We ran r²SCAN+rVV10 on a C atom (in C4H9S; bonded to 2 H and 2 C; one of 2 alike) of reacted BuSH (split into C4H9S (on Ru) and H (on Ru)) on pristine Ru(0001) (at a coverage of 0.99/nm²) (remark: other products may be lower) and found that its min. C-H bond distance is 1.10 Å, its maximum C–H bond length is 1.11 Å, its interatomic distance between bonded C atoms is 1.52 Å and its vertical offset Δz from the highest non-H atom of the pre-adsorption surface is 3.3 Å.

We ran ωB97X-D3(BJ) on the gas-phase oxidative addition Rh(acac)(CO) + N2H4 → Rh(acac)(NH2)2(CO) (acac: acetylacetonate) and found that its change in entropy from reactants to products at 298 K and 1 bar is -160.9 J/(mol K) and its zero-point energy difference (products minus reactants) is -1.8 kJ mol⁻¹.

We ran DFT-LDA on TiO₂ (anatase) ((001) film clamped to the lattice of SrRuO3, space group P41212, the ideal anatase cell's axes a ≤ b, single domain at 0 K and fixed strain) (remark: the same calculation in r2SCAN+rVV10 missed its lab check) and found that its large-signal ε_r (E ⊥ film plane, ±1 MV/cm) is 33.5, its induced OOP polarization at a bias field of 1 MV/cm is 2.87 μC/cm2 and its out-of-plane energy storage density at 1 MV/cm is 1.44 J/cm³.

When the gas-phase reaction Ru(C2H5)Cp(CO)2 + Si(NH2)4 → Ru(NH2)Cp(CO)2 + Si(NH2)3(CH2CH3) (second reactant: a molecular model of an amino group; surface modeled: silicon nitride) is calculated with transition-state theory with Eckart tunneling on PBE0-D3(BJ)//ωB97X-D3(BJ) (remark: not checked against measurements; another of the model's groups binds in the highest saddle, which may lie too low; part of the path wasn't followed, so the barrier may be higher), the log10 of the bimolecular rate constant in cm³/(molecule·s) at 100 °C (high-pressure limit) is -46.6, the log10 of the bimolecular rate constant in cm³/(molecule·s) at 200 °C (high-pressure limit) is -40.4, the log10 of the bimolecular rate constant in cm³/(molecule·s) at 300 °C (high-pressure limit) is -36.3 and the log10 of the bimolecular rate constant in cm³/(molecule·s) at 400 °C (high-pressure limit) is -33.5.

When single Ta atom on free-standing monolayer 1H-MoSe₂ with a V_MoSe6 vacancy complex (one Mo and its six Se neighbours missing) (as adsorbed) is calculated with r²SCAN+rVV10 (remark: this method missed its lab check), the out-of-plane distance from the center plane of the sheet is 0.61 Å.

When the initial uptake of MoCl5 after the inhibitor pyridine (100 Pa; a full layer wherever it stays) on pristine Mo(110) against a β-Si₃N₄(0001) surface carrying 6.0 OH and 6.0 NH groups per nm² (at 10 Pa precursor) is calculated with transition-state theory on optB88-vdW//r²SCAN+rVV10 (no better than guessing on published processes) (remark: r2SCAN+rVV10 missed its lab check on sticking probabilities; first steps on ideal surfaces, not a film's selectivity; the limits are for a further step that takes 1 s or no time; the slab has a lower form; this approach missed its lab check on selectivity; uptake on Mo(110) may be too high; uptake on hydroxylated Si3N4 may be too high), the lower bound on log₁₀(r_Mo(110)/r_Si₃N₄) for hydroxylated Si₃N₄ at 250 °C is 0.0, the lower bound on log₁₀(r_Mo(110)/r_Si₃N₄) for hydroxylated Si₃N₄ at 400 °C is -2.5, the lower bound on log₁₀(r_Mo(110)/r_Si₃N₄) for hydroxylated Si₃N₄ at 550 °C is -4.5, the upper bound of log10 of the Mo(110)-to-hydroxylated-Si₃N₄ uptake-rate ratio at 250 °C is 4.1, the upper bound of log10 of the Mo(110)-to-hydroxylated-Si₃N₄ uptake-rate ratio at 400 °C is 4.2 and the upper bound of log10 of the Mo(110)-to-hydroxylated-Si₃N₄ uptake-rate ratio at 550 °C is 4.2.

We ran HSE06 hybrid DFT on interstitial chromium in rhombohedral antimony telluride [R3̄m] (remark: a lower state may be missing; a charge may not be stable; a further charge may be stable; this method missed its lab check) and found that its highest thermodynamically stable charge state is 2 e.

We ran ωB97M-V/SMD//B3LYP-D4 on Si–Br bond cleavage in SiH₃-Br by HF₂⁻ in aqueous solution (1 M etchant, 3 more waters treated explicitly, associative channel) (remark: this method missed its lab check; no saddle was found, so a constrained structure stands in for it) and found that its ΔG_TS2 relative to the free reactants (Si-Br breaking, T = 25 °C) is -16.2 kJ mol⁻¹.